hydrogen interstitial (H_i) in a-In-Si-Zn-O with In:Si:Zn = 3:1:2, sample mean, E_F at the conduction-band edge, referenced to ½H2 by HSE06 (relaxed in HSE06) (remark: a learned potential made the glass; the activation energy is too high, to judge by measurements on In-Ga-Zn oxides) => formation energy of the most stable site plus percolation barrier for migration, charge +1 0.29 eV
interstitial H in amorphous In-Ga-Zn oxide (In:Ga:Zn = 3:1:2), 168-atom sample no. 5, Fermi level at the conduction band minimum, against ½H2 by HSE06 (relaxed in HSE06) (remark: a learned potential made the glass; the activation energy is too high, to judge by measurements) => formation energy of the most stable site plus percolation barrier for migration, charge +1 0.11 eV